Calculated properties

compound & symmetry & case & functional & remark & result \\
\hline
Pt(111)/wz-Al$_{0.67}$Sc$_{0.33}$N(0001)/Pt(111) heterostructure under short-circuit conditions & - & 8 cation planes thick, ordered alloy with zigzag chains of the rarer cation, fcc Pt strained to fit the film, abrupt single-domain model, with Ru in place of the metal of the electrode's first plane at its top interface, polarized toward the top interface, at the interface that the polarization points away from & r²SCAN+rVV10 & not checked against measurements & distance along the interface normal from the film's last cations to the 1st electrode layer 2.57 angstrom; out-of-plane buckling of the electrode's atomic layer adjacent to the film 0.39 angstrom; Bader charge summed over the near half of the electrode, per interface area 0.22 e/nm²; Bader atomic charge averaged over the film's outermost N atoms -1.82 e; furthest extent of the film's nitrogen beyond its last cation layer towards the electrode 0.50 angstrom \\
ordered Hf$_{0.5}$Zr$_{0.5}$O$_2$ & Pc, No. 7 & defect pair of Y at the Hf position and F at the O position, polar orthorhombic phase, Hf and Zr in alternate (001) planes, charge +1, spin 1/2, on the O site with 2 Hf and 1 Zr at a mean 2.11 Å, about C1 symmetry, nucleus: Hf with 7 O at 2.00 to 2.25 Å, 3.13 Å from the atom with the most spin & DD-PBE0 on HSE06 geometries & a lower, rearranged state exists & site spin magnetisation (Voronoi-cell integration) -0.006 electrons \\
aqueous conversion of [La(C5H7O2)(OH)(H2O)5]⁺ (dodecahedral, singlet, ligand bound by 2 carbonyl O) to [La(C5H7O2)(OH)(H2O)4]⁺ (capped trigonal prismatic, singlet, ligand bound by 2 carbonyl O) & - & balanced by liquid water; ligand, in any protonation state: acetylacetonate & ωB97M-V/SMD//B3LYP-D4 with 12 explicit outer waters and a learned potential's vibrations & not checked against measurements; unsure by about 10 kJ/mol & ΔG° at 25 °C 4.0 kJ mol⁻¹ \\
the gas-phase protolysis RhF6 + HCOOH → Rh(HCOO)F5 + HF & - & - & ωB97M-V//ωB97X-D3(BJ) & this method missed its lab check on activation energies & transition-state enthalpy at 298 K relative to the separated reactants, quartet path, step 3 of 3 -18.2 kJ mol⁻¹ \\
elementary step Me-amd* → CH$_3$NC(CH$_3$)NCH$_2$* + H* on Co(0001) & - & Me-amd: N,N'-dimethylacetamidinate & harmonic transition-state theory on rev-vdW-DF2 & this method missed its lab check on barriers & log10 k$_{fwd}$ (s⁻¹) at 200 °C 8.0; log10 k$_{fwd}$ (s⁻¹) at 300 °C 8.9; log10 k$_{fwd}$ (s⁻¹) at 400 °C 9.5; lg(k$_{rev}$/s⁻¹) at 300 °C, site-normalised, unit coverages 7.0 \\
InGaZnO$_4$ (amorphous, quench rate = 3 K/ps) & - & In atom (with a share of the trapped electrons; neighbours O at 2.07, 2.12 and 2.13 Å; nearest metal In at 2.86 Å; 1.89 Å from the defect) at an O vacancy (charge 0; the missing O was bonded to 2 In and 2 Zn; nearest metals In at 1.9 Å, In at 1.9 Å, Zn at 2.2 Å, Zn at 2.3 Å and Ga at 3.4 Å) & LAK on r²SCAN geometries & such values missed their lab check, which had only other elements; a learned potential made the glass & C_Q(¹¹⁵In) 236 MHz; quadrupolar asymmetry parameter η$_Q$ 0.85 \\
amorphous In-Ga-Zn oxide (In:Ga:Zn = 3:1:2) & - & O atom (neighbours Zn at 1.97 Å (which has 4 O), In at 2.09 Å (6 O), In at 2.22 Å (4 O), In at 2.33 Å (6 O); 3.73 Å from the defect) at an O vacancy holding one H (charge -1; as H on metal; the missing O was bonded to 3 In and 1 Ga; nearest metals In at 2.0 Å, Ga at 2.1 Å, In at 2.2 Å, In at 2.2 Å and Zn at 3.3 Å) & LAK ΔSCF on r²SCAN geometries & not checked against measurements; a learned potential made the glass; it may ionize in a larger cell; metals trap two of the electrons, and in HSE06 such forms are almost never as stable as charge +1; without the cell's charged background, about 0.2 eV higher per unit of positive charge & ΔBE(O 1s) relative to the O mean in the defect-free film -0.63 eV \\
CoSi2 & Fm-3m & fluorite-type structure, under a constant hydrostatic tension of 2 GPa, in shear on (001) along [110], other stresses relaxed, stress and strain counted from the hydrostatic state & DFT-r2SCAN & the structure may change to another form before the highest stress; past the first instability in r2SCAN & change in volume when sheared to 31.5% strain 3.7 %; change in volume when sheared to 35% strain 4.7 %; change in volume when sheared to 38.5% strain 5.9 %; change in volume when sheared to 40.2% strain 6.7 %; change in volume when sheared to 42% strain 12.2 % \\
otherwise H-covered AlN(0001) & - & reaction N2H4(g) + C2H5* → N2H3* + C2H6(g) (exchange with a surface group; the molecule's H atom bonds to the surface group's C atom, and the rest of the molecule stays on the surface) at a surface Al atom, H on three top atoms in four, a neighbouring Al bears H, 1.00 nm² cell & transition-state theory on HSE06-D3(BJ)//r²SCAN+rVV10 & not checked against measurements; the surface rearranged as it relaxed & log10 of the barrier-crossing rate in s⁻¹ per vacant site from the gas phase at 1350 °C and 1 Torr 4.3; log10 of the barrier-crossing rate in s⁻¹ per vacant site from the gas phase at 1600 °C and 1 Torr 4.0; base-10 log of the elementary-step rate constant, in s⁻¹, from the adsorbed initial state at 1100 °C 7.1; base-10 log of the elementary-step rate constant, in s⁻¹, from the adsorbed initial state at 1350 °C 8.0; base-10 log of the elementary-step rate constant, in s⁻¹, from the adsorbed initial state at 1600 °C 8.6 \\
pristine MgO (100) facet & - & adsorbed product of the step AlMe3 → AlMe2* + Me*, coverage 0.71 per nm² & r²SCAN on r²SCAN+rVV10 geometries & the product may have lower forms & ΔE$_{vac}$ relative to the adsorbate-free surface 0.98 eV \\
amorphous In-Ga-Zn oxide (In:Ga:Zn = 1:1:2) & - & O atom (neighbours Ga at 1.82 Å (which has 4 O), Zn at 1.90 Å (4 O), In at 2.10 Å (6 O)), defect-free, quenched sample 7, 1 eV broadening, energy scale calibrated to ZnO's measured peak & r²SCAN with a full core hole & not checked against measurements; a learned potential made the glass & O K-edge XAS peak cross-section (1st of 3 peaks) 1.08 Mb; O K-edge XANES peak height (absolute cross section, 2nd of 3 peaks) 0.81 Mb; oxygen K-edge X-ray absorption cross section at peak 3 of 3 0.65 Mb \\
*CH$_3$NC(CH$_3$)O + *O → *CH$_3$C(O)NCH$_2$ + *OH on Cu(111) & - & - & r²SCAN+rVV10//rev-vdW-DF2 & not checked against measurements & reaction energy E$_{rxn}$, non-interacting separate adsorbates 0.08 eV \\
H-terminated Si(110) (apart from the reaction site) & - & band of the Ge-H stretch of GeH bonded to Ge and two Si (one mode per cell) at the reacting site after the step SiH3CH3(g) → SiH2CH3* + H* (at two bonded surface atoms (bare Ge and bare Ge)), 1.3 nm² cell & r²SCAN+rVV10 & the product may have lower forms & mean internuclear distance r of the bonds taking part in the stretch 1.544 angstrom; Cartesian interatomic force constant along the bond 14.6 eV/Å² \\
4H-CSi & - & defect pair of Sc at the Si position and Be at the Si position, 4H polytype, charge -1, on the Si site with 4 C at 1.88 to 1.89 Å, atom: Be with 4 C at 1.77 to 2.08 Å, part of the defect & r²SCAN ΔSCF & such values missed their lab check, which had only other elements; HSE06 may give another structure; functionals differ on Be's initial-state shifts & Be 1s initial-state CLS vs. Be_Si (q = -2) 0.65 eV; final-state component of the Be 1s CLS (vs. Be_Si with q = -2) 0.08 eV \\
tetragonal FeSi$_2$ & P4/mmm, No. 123 & randomly located silicon vacancy defects (V_Si), 6.2 per 100 lattice sites, or 9% of the Si sites, begun with parallel moments & DFT-PBEsol & not fully relaxed & approximate relative contribution of iron to the PDOS at E$_F$ 84 %; approximate relative contribution of silicon to the PDOS at E$_F$ 16 % \\
monoclinic HfO$_2$(001)/amorphous SiO$_2$ stack & - & Hf atom (bonded to 6 O at 1.92 to 2.22 Å; 4.0 Å from the defect's centre; 1.7 Å into the monoclinic HfO2 from the interface) at interstitial H (charge +1; 0.5 Å into the amorphous SiO2 from the interface) in a stack & PBEsol ΔSCF on HSE06 geometries & atoms' shifts narrowly missed their lab check; one small model of the interface; the frozen core made Hf's shifts 21% too large in test molecules & Hf 4f CLS vs. the average BE in the defect-free m-HfO$_2$ interior -0.02 eV; initial-state contribution to the Hf 4f core-level shift relative to the average line inside defect-free monoclinic HfO$_2$ -0.19 eV; final-state contribution to the Hf 4f core-level shift relative to the average line inside defect-free monoclinic HfO$_2$ 0.17 eV \\